Calculated properties

Q: What does r2SCAN with a full core hole give for an O atom (neighbours Zn at 1.88 Å (which has 4 O), Ga at 1.93 Å (5 O), Zn at 1.93 Å (4 O)) in amorphous InGaZnO4 (cooled at 3 K/ps) (defect-free, quenched sample 3, 1 eV broadening, energy scale calibrated to ZnO's measured peak) (remark: not checked against measurements; a learned potential made the glass)?
A: The σ_peak (O K-edge absorption, 1st of 4 peaks) is 1.15 Mb, the σ_abs at O K-edge peak 2 of 4 is 0.71 Mb, the maximum cross-section of the 3rd of 4 peaks in the O K-edge absorption spectrum is 0.67 Mb and the O K-edge absorption cross section at the 4th of 4 peaks is 0.51 Mb.